Computed values

tetragonal zircon bismuth orthovanadate (I41/amd), holes; r2SCAN with spin–orbit coupling; Seebeck coefficient S at T = 900 K and doping concentration 1e+18 cm⁻³ 722 μV/K; Seebeck coefficient S at T = 900 K and doping concentration 1e+19 cm⁻³ 524 μV/K; Seebeck coefficient S at T = 900 K and doping concentration 1e+20 cm⁻³ 328 μV/K; Seebeck coefficient S at T = 900 K and doping concentration 1e+21 cm⁻³ 148 μV/K
CdSb2O6 (P-31m), holes; r2SCAN with spin–orbit coupling; Seebeck coefficient S at T = 900 K and doping concentration 1e+18 cm⁻³ 915 μV/K; Seebeck coefficient S at T = 900 K and doping concentration 1e+19 cm⁻³ 716 μV/K; Seebeck coefficient S at T = 900 K and doping concentration 1e+20 cm⁻³ 518 μV/K; Seebeck coefficient S at T = 900 K and doping concentration 1e+21 cm⁻³ 321 μV/K
Cu2 Hg1 Se2 Sn1 Te2 (C2), electrons as charge carriers; HSE06 with spin–orbit coupling; Seebeck coefficient S at T = 900 K and doping concentration 1e+18 cm⁻³ -184 μV/K; Seebeck coefficient S at T = 900 K and doping concentration 1e+19 cm⁻³ -218 μV/K; Seebeck coefficient S at T = 900 K and doping concentration 1e+20 cm⁻³ -127 μV/K
Ag1 Cu1 Ga2 Se2 Te2 (C2), electrons as charge carriers; r2SCAN with spin–orbit coupling (remark: The undoped crystal's own electrons and holes change the coefficient by 10 μV/K or more up to 10¹⁸ per cm³ at 900 K, and the second set's often at heavier doping and lower temperature too. Those values hang on the gap, and on giving electrons and holes the same relaxation time. r2SCAN usually makes a gap too narrow. HSE06 gives these bands a gap of 1.07 eV); Seebeck coefficient S at T = 900 K and doping concentration 1e+18 cm⁻³ -268 μV/K; Seebeck coefficient S at T = 900 K and doping concentration 1e+19 cm⁻³ -185 μV/K; Seebeck coefficient S at T = 900 K and doping concentration 1e+20 cm⁻³ -109 μV/K
S1 Se3 Zn4 (R3m), electrons as charge carriers; HSE06 with spin–orbit coupling; Seebeck coefficient S at T = 900 K and doping concentration 1e+18 cm⁻³ -401 μV/K; Seebeck coefficient S at T = 900 K and doping concentration 1e+19 cm⁻³ -212 μV/K; Seebeck coefficient S at T = 900 K and doping concentration 1e+20 cm⁻³ -73 μV/K
lithium barium phosphate (P31c), holes; r2SCAN with spin–orbit coupling; Seebeck coefficient S at T = 900 K and doping concentration 1e+18 cm⁻³ 829 μV/K; Seebeck coefficient S at T = 900 K and doping concentration 1e+19 cm⁻³ 630 μV/K; Seebeck coefficient S at T = 900 K and doping concentration 1e+20 cm⁻³ 432 μV/K; Seebeck coefficient S at T = 900 K and doping concentration 1e+21 cm⁻³ 237 μV/K
potassium magnesium carbonate (R-3m), holes; HSE06 with spin–orbit coupling; Seebeck coefficient S at T = 900 K and doping concentration 1e+18 cm⁻³ 744 μV/K; Seebeck coefficient S at T = 900 K and doping concentration 1e+19 cm⁻³ 546 μV/K; Seebeck coefficient S at T = 900 K and doping concentration 1e+20 cm⁻³ 348 μV/K; Seebeck coefficient S at T = 900 K and doping concentration 1e+21 cm⁻³ 159 μV/K
cuprous sulfate (Fddd), electrons as charge carriers; HSE06 with spin–orbit coupling; Seebeck coefficient S at T = 900 K and doping concentration 1e+18 cm⁻³ -616 μV/K; Seebeck coefficient S at T = 900 K and doping concentration 1e+19 cm⁻³ -418 μV/K; Seebeck coefficient S at T = 900 K and doping concentration 1e+20 cm⁻³ -226 μV/K; Seebeck coefficient S at T = 900 K and doping concentration 1e+21 cm⁻³ -74 μV/K